{"compound": "Rh4GaGeAs2", "space_group": "Pm", "method": "r²SCAN+rVV10", "energy of formation [eV/atom]": -0.60}
{"compound": "MgTe2Zn", "space_group": "I-42d, No. 122", "method": "r²SCAN+rVV10", "calculated least direct gap [eV]": 2.44}
{"compound": "Al4FeNi11", "space_group": "I4/mmm, No. 139", "method": "DFT-r2SCAN", "density [g/cm³]": 7.57, "energy above competing phases [meV/atom]": 9, "cohesive energy [eV/atom]": 4.80, "states at Fermi level [per eV per atom]": 0.48}
{"compound": "Cs3Sc4Se8", "space_group": "R-3m, No. 166", "method": "r²SCAN+rVV10", "density [g/cm³]": 4.50, "energy above competing phases [meV/atom]": 45, "cohesive energy [eV/atom]": 4.52, "states at Fermi level [per eV per atom]": 0.22}